First-principles data

formula	space group	method	remark	mixing energy relative to MgZn2As2 and MgZn2Sb2 in the P-3m1 structure [meV per atom]
monoclinic MgZn2SbAs	C2/m	LDA	doubtful: it includes the strain energy of another functional's geometry	26.76
monoclinic Mg2Zn4Sb3As	Cm	r²SCAN	doubtful: it includes the strain energy of another functional's geometry	18.01